With r²SCAN, we obtain for In$_2$AuPdZr$_2$Mg$_2$ (space group P$\bar{4}$m2) a mean atomic volume of 19.8 Å³ per atom.

Calculations on a neutral interstitial F atom in ordered Hg$_{0.25}$Zn$_{0.75}$Te (space group Pmm2) (32-atom cell) with r²SCAN yield a maximum host-atom displacement of 0.460 Å.

With LAK, we obtain for tetragonal Nb2WCrC2 (space group P4mm) a D(E) averaged from about 0.4 eV below to about 0.4 eV above E$_F$ of 0.485 states/eV per atom.

Calculations on a neutral Fe-site vacancy in FeAl$_3$Si$_2$ (iron aluminum silicide) (space group I4cm) (24-atom cell) with HSE06 yield a D(E) averaged from about 0.4 eV below to about 0.4 eV above E$_F$ of 0.260 states/eV per atom.

With HSE06, we obtain for AgBaSbSe$_3$(010) (space group P2$_1$/m) (12.7 Å film) an electron affinity of 3.20 eV.

Calculations on WAs$_2$ (tungsten arsenide) (space group Cmc2$_1$) with r²SCAN yield a D(E) averaged from about 0.2 eV below to about 0.2 eV above E$_F$ of 0.179 states/eV per atom.

With PBEsol, we obtain for PtGeTe(100) (space group Pca2$_1$) (12.5 Å film) a surface energy of 1.03 J/m^2.

Calculations on Li substituting for Pd in Mg-Pt-Pd compound MgPtPd$_2$ (space group P4/mmm) (1 in 16) with PBEsol yield a D(E) averaged from about 0.4 eV below to about 0.4 eV above E$_F$ of 0.758 states/eV per atom.